First-principles data

Calculations on InGaAs (In content 81.25%)/InAlAs (In content 56.25%) (substrate: In₀.₈₇₅Al₀.₁₂₅As(001)) with HSE06 + SOC yield a ΔE_c (In₀.₅₆₂₅Al₀.₄₃₇₅As relative to In₀.₈₁₂₅Ga₀.₁₈₇₅As) of 0.530 eV, a ΔE_v (In₀.₈₁₂₅Ga₀.₁₈₇₅As relative to In₀.₅₆₂₅Al₀.₄₃₇₅As) of 0.162 eV, a calculated band gap E_g of In₀.₈₁₂₅Ga₀.₁₈₇₅As of 0.351 eV and a calculated band gap E_g of In₀.₅₆₂₅Al₀.₄₃₇₅As of 1.04 eV.
With HSE06 + SOC, we obtain for CdSe/ZnMgTe (Zn content 31.25%) (substrate: Zn₀.₃₁₂₅Mg₀.₆₈₇₅Te(110)) a ΔE_c (Zn₀.₃₁₂₅Mg₀.₆₈₇₅Te relative to CdSe) of 1.61 eV, a ΔE_v (CdSe relative to Zn₀.₃₁₂₅Mg₀.₆₈₇₅Te) of -0.166 eV, a calculated band gap E_g of CdSe of 1.10 eV and a calculated band gap E_g of Zn₀.₃₁₂₅Mg₀.₆₈₇₅Te of 2.55 eV.
Calculations on InGaAs (In content 75%)/In₀.₁₈₇₅Al₀.₈₁₂₅As₀.₅Sb₀.₅ (substrate: In₀.₆₂₅Al₀.₃₇₅As(001)) with HSE06 + SOC yield a ΔE_c (In₀.₁₈₇₅Al₀.₈₁₂₅As₀.₅Sb₀.₅ relative to In₀.₇₅Ga₀.₂₅As) of 1.16 eV, a ΔE_v (In₀.₇₅Ga₀.₂₅As relative to In₀.₁₈₇₅Al₀.₈₁₂₅As₀.₅Sb₀.₅) of -0.0321 eV, a calculated band gap E_g of In₀.₇₅Ga₀.₂₅As of 0.435 eV and a calculated band gap E_g of In₀.₁₈₇₅Al₀.₈₁₂₅As₀.₅Sb₀.₅ of 1.56 eV.
Calculations on GaN/InGaN (In content 37.5%) (substrate: In₀.₁₂₅Ga₀.₈₇₅N(0001)) with HSE06 + SOC yield a ΔE_c (In₀.₃₇₅Ga₀.₆₂₅N relative to GaN) of -0.859 eV, a calculated band gap E_g of GaN of 3.04 eV and a calculated band gap E_g of In₀.₃₇₅Ga₀.₆₂₅N of 1.87 eV.
Calculations on β-(Al₀.₂₅Ga₀.₇₅)₂O₃/β-Al₁.₅In₀.₂₅Ga₀.₂₅O₃ (substrate: β-Al₁.₂₅In₀.₅Ga₀.₂₅O₃(2̄01)) with a dielectric-dependent hybrid + SOC yield a ΔE_c (β-Al1.5In0.25Ga0.25O3 relative to β-(Al0.25Ga0.75)2O3) of 0.683 eV, a calculated band gap E_g of β-(Al0.25Ga0.75)2O3 of 5.28 eV and a calculated band gap E_g of β-Al₁.₅In₀.₂₅Ga₀.₂₅O₃ of 6.17 eV.
Calculations on Si0.5625Ge0.4375/Si0.6875Ge0.3125 on Si0.75Ge0.25(001) with HSE06 + SOC yield a ΔE_c (Si₀.₆₈₇₅Ge₀.₃₁₂₅ relative to Si₀.₅₆₂₅Ge₀.₄₃₇₅) of -0.0531 eV, a ΔE_v (Si₀.₅₆₂₅Ge₀.₄₃₇₅ relative to Si₀.₆₈₇₅Ge₀.₃₁₂₅) of 0.127 eV, a calculated band gap E_g of Si₀.₅₆₂₅Ge₀.₄₃₇₅ of 0.936 eV and a calculated band gap E_g of Si₀.₆₈₇₅Ge₀.₃₁₂₅ of 1.01 eV.
Calculations on Al0.5Ga0.5As0.25Sb0.75/Al0.5Ga0.5Sb on Al0.5Ga0.5As0.25Sb0.75(001) with HSE06 + SOC yield a ΔE_c (Al₀.₅Ga₀.₅Sb relative to Al₀.₅Ga₀.₅As₀.₂₅Sb₀.₇₅) of 0.0603 eV, a ΔE_v (Al₀.₅Ga₀.₅As₀.₂₅Sb₀.₇₅ relative to Al₀.₅Ga₀.₅Sb) of -0.184 eV, a calculated band gap E_g of Al₀.₅Ga₀.₅As₀.₂₅Sb₀.₇₅ of 1.26 eV and a calculated band gap E_g of Al₀.₅Ga₀.₅Sb of 1.13 eV.
Calculations on InGaSb (In content 43.75%)/In₀.₃₁₂₅Al₀.₆₈₇₅As₀.₃₁₂₅Sb₀.₆₈₇₅ (substrate: In₀.₂₅Al₀.₇₅Sb(001)) with HSE06 + SOC yield a ΔE_c (In₀.₃₁₂₅Al₀.₆₈₇₅As₀.₃₁₂₅Sb₀.₆₈₇₅ relative to In₀.₄₃₇₅Ga₀.₅₆₂₅Sb) of 0.471 eV, a ΔE_v (In₀.₄₃₇₅Ga₀.₅₆₂₅Sb relative to In₀.₃₁₂₅Al₀.₆₈₇₅As₀.₃₁₂₅Sb₀.₆₈₇₅) of 0.376 eV, a calculated band gap E_g of In₀.₄₃₇₅Ga₀.₅₆₂₅Sb of 0.256 eV and a calculated band gap E_g of In₀.₃₁₂₅Al₀.₆₈₇₅As₀.₃₁₂₅Sb₀.₆₈₇₅ of 1.10 eV.
With HSE06 + SOC, we obtain for In0.5625Al0.1875Ga0.25As/In0.1875Ga0.8125As0.1875Sb0.8125 on InP(001) a ΔE_c (In₀.₁₈₇₅Ga₀.₈₁₂₅As₀.₁₈₇₅Sb₀.₈₁₂₅ relative to In₀.₅₆₂₅Al₀.₁₈₇₅Ga₀.₂₅As) of 0.419 eV, a ΔE_v (In₀.₅₆₂₅Al₀.₁₈₇₅Ga₀.₂₅As relative to In₀.₁₈₇₅Ga₀.₈₁₂₅As₀.₁₈₇₅Sb₀.₈₁₂₅) of -0.863 eV, a calculated band gap E_g of In₀.₅₆₂₅Al₀.₁₈₇₅Ga₀.₂₅As of 0.882 eV and a calculated band gap E_g of In₀.₁₈₇₅Ga₀.₈₁₂₅As₀.₁₈₇₅Sb₀.₈₁₂₅ of 0.438 eV.
Calculations on In₀.₄₃₇₅Ga₀.₅₆₂₅As₀.₄₃₇₅Sb₀.₅₆₂₅/In₀.₅Al₀.₅As₀.₅Sb₀.₅ (substrate: InAs(001)) with HSE06 + SOC yield a ΔE_c (In₀.₅Al₀.₅As₀.₅Sb₀.₅ relative to In₀.₄₃₇₅Ga₀.₅₆₂₅As₀.₄₃₇₅Sb₀.₅₆₂₅) of 0.445 eV, a ΔE_v (In₀.₄₃₇₅Ga₀.₅₆₂₅As₀.₄₃₇₅Sb₀.₅₆₂₅ relative to In₀.₅Al₀.₅As₀.₅Sb₀.₅) of 0.290 eV, a calculated band gap E_g of In₀.₄₃₇₅Ga₀.₅₆₂₅As₀.₄₃₇₅Sb₀.₅₆₂₅ of 0.307 eV and a calculated band gap E_g of In₀.₅Al₀.₅As₀.₅Sb₀.₅ of 1.04 eV.
Calculations on GaP0.375Sb0.625/In0.1875Ga0.8125As on GaAs(001) with HSE06 + SOC yield a ΔE_c (In₀.₁₈₇₅Ga₀.₈₁₂₅As relative to GaP₀.₃₇₅Sb₀.₆₂₅) of -0.450 eV, a ΔE_v (GaP₀.₃₇₅Sb₀.₆₂₅ relative to In₀.₁₈₇₅Ga₀.₈₁₂₅As) of 0.565 eV, a calculated band gap E_g of GaP₀.₃₇₅Sb₀.₆₂₅ of 0.919 eV and a calculated band gap E_g of In₀.₁₈₇₅Ga₀.₈₁₂₅As of 1.03 eV.
With HSE06 + SOC, we obtain for SiGe (Ge content 87.5%)/SiGe (Ge content 59.375%) (substrate: Si₀.₃₇₅Ge₀.₆₂₅(001)) a ΔE_c (Si₀.₄₀₆₂₅Ge₀.₅₉₃₇₅ relative to Si₀.₁₂₅Ge₀.₈₇₅) of -0.185 eV, a ΔE_v (Si₀.₁₂₅Ge₀.₈₇₅ relative to Si₀.₄₀₆₂₅Ge₀.₅₉₃₇₅) of 0.282 eV, a calculated band gap E_g of Si₀.₁₂₅Ge₀.₈₇₅ of 0.834 eV and a calculated band gap E_g of Si₀.₄₀₆₂₅Ge₀.₅₉₃₇₅ of 0.931 eV.
Calculations on SiSn (Sn content 9.375%)/SiGe (Ge content 3.125%) (substrate: Si(001)) with HSE06 + SOC yield a ΔE_c (Si₀.₉₆₈₇₅Ge₀.₀₃₁₂₅ relative to Si₀.₉₀₆₂₅Sn₀.₀₉₃₇₅) of 0.0370 eV, a ΔE_v (Si₀.₉₀₆₂₅Sn₀.₀₉₃₇₅ relative to Si₀.₉₆₈₇₅Ge₀.₀₃₁₂₅) of 0.368 eV, a calculated band gap E_g of Si₀.₉₀₆₂₅Sn₀.₀₉₃₇₅ of 0.693 eV and a calculated band gap E_g of Si₀.₉₆₈₇₅Ge₀.₀₃₁₂₅ of 1.10 eV.
Calculations on GaSb/InGaAs (In content 87.5%) (substrate: In₀.₆₂₅Al₀.₃₇₅As(110)) with HSE06 + SOC yield a ΔE_c (In₀.₈₇₅Ga₀.₁₂₅As relative to GaSb) of -0.802 eV, a ΔE_v (GaSb relative to In₀.₈₇₅Ga₀.₁₂₅As) of 0.716 eV, a calculated band gap E_g of GaSb of 0.485 eV and a calculated band gap E_g of In₀.₈₇₅Ga₀.₁₂₅As of 0.399 eV.
With HSE06 + SOC, we obtain for InGaAs (In content 37.5%)/InAsP (P content 87.5%) (substrate: In₀.₃₇₅Ga₀.₆₂₅As(001)) a ΔE_c (InAs₀.₁₂₅P₀.₈₇₅ relative to In₀.₃₇₅Ga₀.₆₂₅As) of 0.194 eV, a ΔE_v (In₀.₃₇₅Ga₀.₆₂₅As relative to InAs₀.₁₂₅P₀.₈₇₅) of 0.312 eV, a calculated band gap E_g of In₀.₃₇₅Ga₀.₆₂₅As of 0.743 eV and a calculated band gap E_g of InAs₀.₁₂₅P₀.₈₇₅ of 1.25 eV.
Calculations on InGaN (In content 12.5%)/InGaN (In content 25%) (substrate: GaN(0001)) with HSE06 + SOC yield a ΔE_c (In₀.₂₅Ga₀.₇₅N relative to In₀.₁₂₅Ga₀.₈₇₅N) of -0.317 eV, a calculated band gap E_g of In₀.₁₂₅Ga₀.₈₇₅N of 2.75 eV and a calculated band gap E_g of In₀.₂₅Ga₀.₇₅N of 2.30 eV.
With HSE06 + SOC, we obtain for GaSb/InAlAs (In content 6.25%) (substrate: InAs₀.₀₂₅P₀.₉₇₅(110)) a ΔE_c (In₀.₀₆₂₅Al₀.₉₃₇₅As relative to GaSb) of 0.0808 eV, a ΔE_v (GaSb relative to In₀.₀₆₂₅Al₀.₉₃₇₅As) of 1.31 eV, a calculated band gap E_g of GaSb of 0.397 eV and a calculated band gap E_g of In₀.₀₆₂₅Al₀.₉₃₇₅As of 1.79 eV.
With HSE06 + SOC, we obtain for InGaP (In content 50%)/InAlP (In content 43.75%) (substrate: GaAs(001)) a ΔE_c (In₀.₄₃₇₅Al₀.₅₆₂₅P relative to In₀.₅Ga₀.₅P) of -0.0858 eV, a ΔE_v (In₀.₅Ga₀.₅P relative to In₀.₄₃₇₅Al₀.₅₆₂₅P) of 0.322 eV, a calculated band gap E_g of In₀.₅Ga₀.₅P of 1.94 eV and a calculated band gap E_g of In₀.₄₃₇₅Al₀.₅₆₂₅P of 2.18 eV.
Calculations on GaAsSb (Sb content 31.25%)/InGaAs (In content 37.5%) (substrate: In₀.₂₅Al₀.₇₅As(001)) with HSE06 + SOC yield a ΔE_c (In₀.₃₇₅Ga₀.₆₂₅As relative to GaAs₀.₆₈₇₅Sb₀.₃₁₂₅) of -0.352 eV, a ΔE_v (GaAs₀.₆₈₇₅Sb₀.₃₁₂₅ relative to In₀.₃₇₅Ga₀.₆₂₅As) of 0.281 eV, a calculated band gap E_g of GaAs₀.₆₈₇₅Sb₀.₃₁₂₅ of 0.834 eV and a calculated band gap E_g of In₀.₃₇₅Ga₀.₆₂₅As of 0.764 eV.
Calculations on β-Al0.5Ga1.5O3/β-AlIn0.25Ga0.75O3 on β-Ga2O3(−201) with a dielectric-dependent hybrid + SOC yield a ΔE_c (β-AlIn₀.₂₅Ga₀.₇₅O₃ relative to β-Al₀.₅Ga₁.₅O₃) of 0.313 eV, a calculated band gap E_g of β-Al₀.₅Ga₁.₅O₃ of 5.41 eV and a calculated band gap E_g of β-AlIn₀.₂₅Ga₀.₇₅O₃ of 5.75 eV.
With HSE06 + SOC, we obtain for GaAsSb (Sb content 43.75%)/In₀.₅Al₀.₂₅Ga₀.₂₅P (substrate: GaAs(001)) a ΔE_c (In₀.₅Al₀.₂₅Ga₀.₂₅P relative to GaAs₀.₅₆₂₅Sb₀.₄₃₇₅) of 0.146 eV, a ΔE_v (GaAs₀.₅₆₂₅Sb₀.₄₃₇₅ relative to In₀.₅Al₀.₂₅Ga₀.₂₅P) of 1.19 eV, a calculated band gap E_g of GaAs₀.₅₆₂₅Sb₀.₄₃₇₅ of 0.866 eV and a calculated band gap E_g of In₀.₅Al₀.₂₅Ga₀.₂₅P of 2.20 eV.
With HSE06 + SOC, we obtain for In0.3125Ga0.6875As0.5625Sb0.4375/In0.25Al0.75As on In0.73Al0.27As(001) a ΔE_c (In₀.₂₅Al₀.₇₅As relative to In₀.₃₁₂₅Ga₀.₆₈₇₅As₀.₅₆₂₅Sb₀.₄₃₇₅) of 0.575 eV, a ΔE_v (In₀.₃₁₂₅Ga₀.₆₈₇₅As₀.₅₆₂₅Sb₀.₄₃₇₅ relative to In₀.₂₅Al₀.₇₅As) of 0.624 eV, a calculated band gap E_g of In₀.₃₁₂₅Ga₀.₆₈₇₅As₀.₅₆₂₅Sb₀.₄₃₇₅ of 0.425 eV and a calculated band gap E_g of In₀.₂₅Al₀.₇₅As of 1.62 eV.
With HSE06 + SOC, we obtain for Al0.0625Ga0.9375As0.5Sb0.5/In0.25Al0.5625Ga0.1875As0.4375Sb0.5625 on InP(001) a ΔE_c (In₀.₂₅Al₀.₅₆₂₅Ga₀.₁₈₇₅As₀.₄₃₇₅Sb₀.₅₆₂₅ relative to Al₀.₀₆₂₅Ga₀.₉₃₇₅As₀.₅Sb₀.₅) of 0.361 eV, a ΔE_v (Al₀.₀₆₂₅Ga₀.₉₃₇₅As₀.₅Sb₀.₅ relative to In₀.₂₅Al₀.₅₆₂₅Ga₀.₁₈₇₅As₀.₄₃₇₅Sb₀.₅₆₂₅) of 0.0752 eV, a calculated band gap E_g of Al₀.₀₆₂₅Ga₀.₉₃₇₅As₀.₅Sb₀.₅ of 0.824 eV and a calculated band gap E_g of In₀.₂₅Al₀.₅₆₂₅Ga₀.₁₈₇₅As₀.₄₃₇₅Sb₀.₅₆₂₅ of 1.26 eV.
With HSE06 + SOC, we obtain for Al0.1875Ga0.8125As/MgS on GaAs(110) (remark: this method failed a lab check: barrier for electrons) a ΔE_c (MgS relative to Al₀.₁₈₇₅Ga₀.₈₁₂₅As) of 0.313 eV.